ZrPd8Al2 (C2/m) by r2SCAN → worst-axis resistivity scaling figure of merit ρ<sub>0</sub> × λ 20.1 ×10⁻¹⁶ Ω m²